First-principles data

| compound | space group | case | functional | calculated widest gap near the Fermi level [eV] | calculated gap between filled and empty levels [eV] | measured |
|---|---|---|---|---|---|---|
| hexagonal Ge3Si3N8 | P-6 | point defect Vac_N[0] (next to 2 Ge and 1 Si), calculated in a cell of 28 atoms | DFT (PBE) | 0.801 | 0.000 | - |
| trigonal SiC | P3m1 | point defect P_C (site 1 of 5), 1 in every 20 substituted | hybrid DFT (HSE06) | 1.753 | 0.000 | undoped SiC (hexagonal, P63mc): band gap 2.86 eV (single crystal, 300 K, indirect, optical absorption) |